monoclinic HfO2 [P21/c], S(O)-F(O) associate, in its lowest form at each charge; DFT-HSE06 (remark: the pair may not be bound; not checked against measurements); ε(+3/+1) − E_VBM at ΔV/V = -1.5% (hydrostatic): 1.800 eV; ε(+3/+1) − E_VBM at ΔV/V = +1.5% (hydrostatic): 1.890 eV; defect level E(+3/+1) − Ev, (001) biaxial strain of -2%: 1.979 eV; defect level E(+3/+1) − Ev, (001) biaxial strain of +2%: 1.793 eV; defect level E(+3/+1) − Ev, uniaxially stressed along [100] to -1% strain: 1.843 eV; defect level E(+3/+1) − Ev, uniaxially stressed along [100] to +1% strain: 1.843 eV
4H-SiC [P63mc], Ti on Si's site next to a vacancy of Si, in its lowest form at each charge; DFT-HSE06 (remark: not checked against measurements); ε(-2/-3) − E_VBM at ΔV/V = -1.5% (hydrostatic): 2.713 eV; ε(-2/-3) − E_VBM at ΔV/V = +1.5% (hydrostatic): 2.698 eV; defect level E(-2/-3) − Ev, (001) biaxial strain of -2%: 2.836 eV; ε(-2/-3) − E_VBM for the lowest-energy orientation under [100] uniaxial stress at -1% strain: 2.668 eV; ε(-2/-3) − E_VBM for the lowest-energy orientation under [100] uniaxial stress at +1% strain: 2.631 eV